1. zirconium tungsten germanide (Zr2WGe2) (space group P4/mbm): r2SCAN second-order elastic constant C11 267 GPa, second-order elastic constant C12 164 GPa, second-order elastic constant C13 106 GPa, second-order elastic constant C33 253 GPa, second-order elastic constant C44 127 GPa, second-order elastic constant C66 106 GPa
2. O9 S2 W1 (space group P2_1/c): r2SCAN+rVV10 second-order elastic constant C46 -0.9 GPa
3. NaLaCoWO6 (space group P21): r2SCAN+U second-order elastic constant C44 65.4 GPa, second-order elastic constant C55 63.2 GPa, second-order elastic constant C66 62.7 GPa, second-order elastic constant C15 4.3 GPa, second-order elastic constant C25 -1.2 GPa, second-order elastic constant C35 5.1 GPa
4. SiTe (silicon monotelluride) (space group Cm): r2SCAN+rVV10 (remark: elastically unstable) second-order elastic constant C11 36.8 GPa, second-order elastic constant C12 17.5 GPa, second-order elastic constant C13 27.4 GPa, second-order elastic constant C22 24.4 GPa, second-order elastic constant C23 2.3 GPa, second-order elastic constant C33 60.7 GPa